| crystal | space group | functional | formation energy from the elements [eV/atom] |
|---|---|---|---|
| Cs2ScGaS4 | Fddd | r2SCAN+rVV10 | -1.6 |
| Y5Mg4Al4 | I4/m | r2SCAN meta-GGA | -0.3 |
| yttrium scandium aluminum nitride YSc₂AlN | No. 123 | r2SCAN meta-GGA | -1.1 |
| Sr₂ZnGeSi₂ | No. 194 | r2SCAN meta-GGA | -0.5 |
| thallium chromium protactinium sulfide Tl₂CrPaS₄ | No. 10 | r2SCAN meta-GGA | -1.1 |
| cesium chromium thorium oxide CsCr₂ThO₈ | No. 2 | r2SCAN+U | -2.4 |
| europium yttrium sulfide Eu₂Y₃S₆ | No. 12 | r2SCAN meta-GGA | -2.4 |
| intermetallic Y₄FeSn | No. 2 | r2SCAN meta-GGA | -0.3 |
| intermetallic La₅AgZn₂ | No. 72 | r2SCAN meta-GGA | -0.2 |
| bismuth sulfide Bi₈S₃ | No. 166 | r2SCAN+rVV10 | -0.2 |
| yttrium gold oxide YAuO₂ | No. 166 | r2SCAN meta-GGA | -2.4 |
| intermetallic Mg₄Au₂Ga | No. 166 | r2SCAN meta-GGA | -0.4 |